DFT results

When ordered Hg0.5Cd0.5Te [No. 156] is calculated with r2SCAN+rVV10, the electric field gradient (EFG) Vzz at mercury nuclei is -0.31 ×10²¹ V/m², the ηQ(Hg) is 0.00, the magnitude of the Hg quadrupole coupling constant is 2.92 MHz and the highest nuclear quadrupole resonance frequency of mercury is 1.46 MHz. When Cu2PtGa [No. 123] is calculated with DFT-r2SCAN, the electric field gradient (EFG) Vzz at platinum nuclei is -12.4 ×10²¹ V/m² and the ηQ(Pt) is 0.00. When Y3Pt2ZnIn3 [No. 189] is calculated with DFT-r2SCAN, the electric field gradient (EFG) Vzz at platinum nuclei is 35.7 ×10²¹ V/m² and the ηQ(Pt) is 0.00. When Pd4Pt3Au2 [C2/m] is calculated with DFT-r2SCAN, the electric field gradient (EFG) Vzz at gold nuclei is -2.25 ×10²¹ V/m², the ηQ(Au) is 0.85, the magnitude of the Au quadrupole coupling constant is 29.8 MHz and the highest nuclear quadrupole resonance frequency of gold is 16.6 MHz. We ran DFT-r2SCAN on pyrochlore In2Ir2O7 and found that its electric field gradient (EFG) Vzz at iridium nuclei is -8.37 ×10²¹ V/m² and its ηQ(Ir) is 0.00. We ran DFT-r2SCAN on Sc2Ni15Ir2 [No. 166] and found that its electric field gradient (EFG) Vzz at iridium nuclei is 5.13 ×10²¹ V/m², its ηQ(Ir) is 0.00, its magnitude of the Ir quadrupole coupling constant is 101 MHz and its highest nuclear quadrupole resonance frequency of iridium is 50.6 MHz. We ran DFT-r2SCAN on CoRh2Ir [No. 47] and found that its electric field gradient (EFG) Vzz at iridium nuclei is 2.31 ×10²¹ V/m², its ηQ(Ir) is 0.08, its magnitude of the Ir quadrupole coupling constant is 45.6 MHz and its highest nuclear quadrupole resonance frequency of iridium is 22.8 MHz. We ran DFT-r2SCAN on Sc3IrGa5 [P-62m] and found that its electric field gradient (EFG) Vzz at iridium nuclei is -4.12 ×10²¹ V/m² and its ηQ(Ir) is 0.00. When Pt2AuBi4 [Fd-3m] is calculated with r2SCAN+rVV10, the electric field gradient (EFG) Vzz at platinum nuclei is 2.15 ×10²¹ V/m², the ηQ(Pt) is 0.00 and the electric field gradient (EFG) Vzz at gold nuclei is 0.00 ×10²¹ V/m². When AuBrF6 [No. 4] is calculated with r2SCAN+rVV10, the electric field gradient (EFG) Vzz at gold nuclei is -27.3 ×10²¹ V/m², the ηQ(Au) is 0.06, the magnitude of the Au quadrupole coupling constant is 361 MHz and the highest nuclear quadrupole resonance frequency of gold is 181 MHz. We ran DFT-r2SCAN on LaIrZn2Al [No. 44] and found that its electric field gradient (EFG) Vzz at iridium nuclei is -11.7 ×10²¹ V/m² and its ηQ(Ir) is 0.65. We ran DFT-r2SCAN on BaCaPdAu [R3m] and found that its electric field gradient (EFG) Vzz at palladium nuclei is -0.04 ×10²¹ V/m², its electric field gradient (EFG) Vzz at gold nuclei is 6.25 ×10²¹ V/m², its ηQ(Au) is 0.00 and its magnitude of the Au quadrupole coupling constant is 82.6 MHz. We ran DFT-r2SCAN on Pd4PtCu3 [No. 51] and found that its electric field gradient (EFG) Vzz at platinum nuclei is -2.09 ×10²¹ V/m² and its ηQ(Pt) is 0.67. When LiYb2OsO6 [P21/c] is calculated with DFT-r2SCAN, the electric field gradient (EFG) Vzz at osmium nuclei is 4.63 ×10²¹ V/m² and the ηQ(Os) is 0.71. When SrMg2AuZn [No. 107] is calculated with DFT-r2SCAN, the electric field gradient (EFG) Vzz at gold nuclei is -14.8 ×10²¹ V/m², the ηQ(Au) is 0.00, the magnitude of the Au quadrupole coupling constant is 196 MHz and the highest nuclear quadrupole resonance frequency of gold is 98.0 MHz. When Mg2Zr3PdPt2Al [No. 38] is calculated with DFT-r2SCAN, the electric field gradient (EFG) Vzz at platinum nuclei is 33.5 ×10²¹ V/m² and the ηQ(Pt) is 0.19. We ran DFT-r2SCAN on YAuIn2 [No. 63] and found that its electric field gradient (EFG) Vzz at gold nuclei is 9.03 ×10²¹ V/m², its ηQ(Au) is 0.61, its magnitude of the Au quadrupole coupling constant is 119 MHz and its highest nuclear quadrupole resonance frequency of gold is 63.4 MHz. When Ir6In5B2 [No. 189] is calculated with DFT-r2SCAN, the electric field gradient (EFG) Vzz at iridium nuclei is -28.0 ×10²¹ V/m², the ηQ(Ir) is 0.77, the magnitude of the Ir quadrupole coupling constant is 553 MHz and the highest nuclear quadrupole resonance frequency of iridium is 303 MHz. When YMgAu2 [No. 123] is calculated with DFT-r2SCAN, the electric field gradient (EFG) Vzz at gold nuclei is -6.17 ×10²¹ V/m², the ηQ(Au) is 0.00, the magnitude of the Au quadrupole coupling constant is 81.7 MHz and the highest nuclear quadrupole resonance frequency of gold is 40.8 MHz. When SrHg3 [No. 194] is calculated with DFT-r2SCAN, the electric field gradient (EFG) Vzz at mercury nuclei is 9.08 ×10²¹ V/m², the ηQ(Hg) is 0.53, the magnitude of the Hg quadrupole coupling constant is 85.0 MHz and the highest nuclear quadrupole resonance frequency of mercury is 44.5 MHz. We ran DFT-r2SCAN on Ti3NiIr2Al3 [No. 189] and found that its electric field gradient (EFG) Vzz at iridium nuclei is 27.9 ×10²¹ V/m², its ηQ(Ir) is 0.00, its magnitude of the Ir quadrupole coupling constant is 551 MHz and its highest nuclear quadrupole resonance frequency of iridium is 276 MHz. We ran DFT-r2SCAN on CaSc2Au2 [No. 127] and found that its electric field gradient (EFG) Vzz at gold nuclei is -17.3 ×10²¹ V/m², its ηQ(Au) is 0.79, its magnitude of the Au quadrupole coupling constant is 229 MHz and its highest nuclear quadrupole resonance frequency of gold is 126 MHz. We ran DFT-r2SCAN on WPt6Au [P4/mmm] and found that its electric field gradient (EFG) Vzz at tungsten nuclei is 0.56 ×10²¹ V/m², its electric field gradient (EFG) Vzz at gold nuclei is 7.78 ×10²¹ V/m², its ηQ(Au) is 0.00, its magnitude of the Au quadrupole coupling constant is 103 MHz and its highest nuclear quadrupole resonance frequency of gold is 51.5 MHz. We ran r2SCAN+U+rVV10 on Tl2HgMnCl6 [No. 12] and found that its electric field gradient (EFG) Vzz at mercury nuclei is -12.2 ×10²¹ V/m², its ηQ(Hg) is 0.42, its magnitude of the Hg quadrupole coupling constant is 114 MHz and its highest nuclear quadrupole resonance frequency of mercury is 58.6 MHz. When NiAu3Bi8 [No. 148] is calculated with r2SCAN+rVV10, the electric field gradient (EFG) Vzz at gold nuclei is -2.84 ×10²¹ V/m² and the ηQ(Au) is 0.46. When PdAuZn4 [No. 12] is calculated with DFT-r2SCAN, the electric field gradient (EFG) Vzz at gold nuclei is 12.9 ×10²¹ V/m² and the ηQ(Au) is 0.17. We ran r2SCAN+rVV10 on CsAgOsCl6 [No. 5] and found that its electric field gradient (EFG) Vzz at osmium nuclei is 34.4 ×10²¹ V/m², its ηQ(Os) is 0.64, its magnitude of the Os quadrupole coupling constant is 716 MHz and its highest nuclear quadrupole resonance frequency of osmium is 382 MHz. We ran DFT-r2SCAN on Sr2Ca2IrO6 [No. 5] and found that its electric field gradient (EFG) Vzz at iridium nuclei is -29.1 ×10²¹ V/m², its ηQ(Ir) is 0.48, its magnitude of the Ir quadrupole coupling constant is 574 MHz and its highest nuclear quadrupole resonance frequency of iridium is 298 MHz. When La2IrCuGe4 [No. 38] is calculated with DFT-r2SCAN, the electric field gradient (EFG) Vzz at iridium nuclei is 3.04 ×10²¹ V/m², the ηQ(Ir) is 0.49, the magnitude of the Ir quadrupole coupling constant is 59.9 MHz and the highest nuclear quadrupole resonance frequency of iridium is 31.1 MHz. When Ti6Fe5Pt [No. 65] is calculated with DFT-r2SCAN, the electric field gradient (EFG) Vzz at platinum nuclei is 2.31 ×10²¹ V/m² and the ηQ(Pt) is 0.54. We ran DFT-r2SCAN on Ni3Pt4Si [No. 139] and found that its electric field gradient (EFG) Vzz at platinum nuclei is -11.3 ×10²¹ V/m² and its ηQ(Pt) is 0.77. We ran DFT-r2SCAN on Sr2AuAl4Si3 [No. 115] and found that its electric field gradient (EFG) Vzz at gold nuclei is -23.8 ×10²¹ V/m² and its ηQ(Au) is 0.00.